Computed values

HfO6Se2 in R-3, no. 148 by r²SCAN+rVV10 → mean atomic volume 15.9 Å3/atom
Al2GeSb4Zn in Pmn2_1, no. 31 by r²SCAN+rVV10 → lattice thermal conductivity along the a axis at 300 K from the Boltzmann transport equation with r2SCAN 22.24 W/m-K, b-axis lattice thermal conductivity at 300 K from the Boltzmann transport equation with r2SCAN 21.58 W/m-K, κ_L,c(300 K) from DFT (r2SCAN) + phonon BTE 23.38 W/m-K, Λ_50 at 300 K (phonon BTE, r2SCAN) 786.5 nm, average lattice thermal conductivity κ_L at 300 K without isotope scattering (Boltzmann transport equation, r2SCAN) 22.88 W/m-K, four-phonon scattering rate of heat-carrying phonons normalized to their total rate at 300 K (Boltzmann equation, r2SCAN functional) 14.6 %